First-principles data

compound, space group, system, theory, remark, result
Ga₂AlB₅N₈, "R3m, #160", -, PET-MAD-S 1.6 (machine-learned potential), -, shear modulus (VRH average) 174.0 GPa; Hill-averaged Young's modulus 432.9 GPa; elastic constant C11 502.9 GPa; elastic constant C12 170.3 GPa; elastic constant C13 108.8 GPa; elastic constant C33 780.1 GPa
Ca₃C₃Cl₂, "Cmcm, #63", "Sc on the Ca site (8-fold site), 1 out of 12", B3PW91, -, calculated E_LUMO − E_HOMO 1.371 eV; net spin magnetic moment per cell 1 Bohr magnetons; maximum site-projected spin moment 0.422 Bohr magnetons
Ga₄TeSe₃, "Pmn2₁, #31", "Br on the Te site, 1 out of 4", optPBE-vdW, doubtful, substitution energy -0.1 eV
Rh₁₄SiGe, "Fmm2, #42", -, MACE-MPA-0 (machine-learned potential), -, volume per atom 14 A^3/atom
SrPdSb, "I4₁md, #109", "(100) face, 11.2 Å slab", hybrid DFT (HSE06), -, density of states within about 0.2 eV of the Fermi energy 0.344 states/eV per atom
Sr₈Ca, "I4/mmm, #139", "(101) face, 10.6 Å slab", DFT (r2SCAN), -, work function Φ 2.5 eV
Sr₅N₂S₂, "C2/m, #12", "(010) face, 7.3 Å slab", DFT (r2SCAN), -, surface energy γ 0.7 J m⁻²
As2S3, C2, -, rev-vdW-DF2, doubtful, length of lattice vector a 11.35 angstrom; length of lattice vector b 4.255 angstrom; c-axis lattice parameter 5.396 angstrom
HfSn₂S₆, "C2/m, #12", -, r²SCAN+rVV10, -, volume per atom 23 A^3/atom
ScGaAl2O6, P-3m1, "(10-10) surface, 8.2 Å film", DFT (PBEsol), -, conduction band minimum below the vacuum level 3.8 eV
Mg2Hg4S2Te3Se, P1, -, DFT (r2SCAN), doubtful, hole effective mass (harmonic mean over directions) 0.155 mₑ
NaB6C, Amm2, -, DFT (r2SCAN), -, shear modulus (VRH average) 183.7 GPa; Hill-averaged Young's modulus 418.1 GPa; highest Gamma-point phonon wavenumber of the calculated cell 1477 cm^-1; Poisson's ratio from the Hill-averaged bulk and shear moduli 0.138; longitudinal wave velocity of the polycrystalline aggregate 13.01 km/s; polycrystalline transverse sound velocity 8.431 km/s
fluorite-type AuIn₂, -, "(311) face, 5.9 Å slab", DFT (PBEsol), -, work function Φ 4.2 eV
Fe₁₃SnGe₂, "P4/mmm, #123", -, PET-OMat-S (machine-learned potential), -, volume per atom 12 A^3/atom
Sc₄RhPd₃, "P4/mmm, #123", "(110) face, 11.3 Å slab", r²SCAN+SOC, -, work function Φ 3.7 eV
SrAgVO₄, "P2₁/m, #11", "Pb on the Ag site, 1 out of 4", DFT (PBEsol), -, substitution energy -0.6 eV
ScBi₂S₄Cl, "C2/m, #12", "(010) face, 5.9 Å slab", DFT (r2SCAN), -, surface energy γ 0.8 J m⁻²
ZrCoSi, "Pnma, #62", "(100) face, 16.0 Å slab", PET-OMat-S (machine-learned potential), -, surface energy γ 2.2 J m⁻²
HfSn2PtS8, P3m1, "Se substituting for S (site 6 of 8), 1 in 24", rVV10, -, substitution energy 0.4 eV
Cd3SSe2, Cc, "(010) surface, 19.1 Å film", HISS, doubtful: it includes the strain energy of another functional's geometry, surface energy γ 0.4 J m⁻²
LaFeAl₄, "Pmma, #51", -, DFT (PBEsol), -, volume per atom 18 A^3/atom
VIr₆Rh, "P4/mmm, #123", -, DFT (PBEsol), -, density of states within about 0.4 eV of the Fermi energy 0.922 states/eV per atom
PdAg4Sn, -, "(100) film, about 9 Å thick (on the ordered crystal's own axes), with Cu for the outermost Ag", hybrid DFT (HSE06), -, calculated band gap 0.0 eV
BaAgSbSe₃, "P2₁/m, #11", "(001) face, 9.0 Å slab", hybrid DFT (HSE06), -, calculated Eg (direct) 2.016 eV
CoNi3Cu2, P3m1, -, DFT (r2SCAN), -, length of lattice vector a 2.474 angstrom; c-axis lattice parameter 12.24 angstrom; volumetric mass density 9.263 g/cm³; ⟨dNN⟩ 2.466 angstrom; minimum interatomic distance 2.460 angstrom
Nb₄InTe₄Se₄, "F-43m, #216", -, DFT (PBEsol), -, density of states within about 0.4 eV of the Fermi energy 0.619 states/eV per atom
CoMoAs₂, "P6₃/mmc, #194", "(10-10) face, 5.9 Å slab", DFT (PBEsol), -, surface energy γ 1.8 J m⁻²
rhombohedral PuGa₃, -, "Al on the Ga site (site 2 of 2), 1 out of 24", DFT (PBEsol), -, density of states within about 0.4 eV of the Fermi energy 1.241 states/eV per atom; net spin magnetic moment per cell 0.012 Bohr magnetons; maximum site-projected spin moment 4.870 Bohr magnetons
Co3Zn, R-3m, "(11-20) surface, 7.5 Å film", DFT (r2SCAN), -, total magnetic moment per atom 1.3 μ_B/atom
YScSb₂, "P-3m1, #164", "neutral Y vacancy, 36-atom simulation cell, with respect to the elemental phases", DFT (PBEsol), -, defect formation energy 4.4 eV
InGaAl₂N₄, "I-42m, #121", "neutral In vacancy, 40-atom simulation cell, with respect to the elemental phases", hybrid DFT (HSE06), -, defect formation energy 6.2 eV
RbAuO, "I4/mmm, #139", -, r²SCAN+D3(BJ)-ATM, -, ΔEf -0.9 eV/atom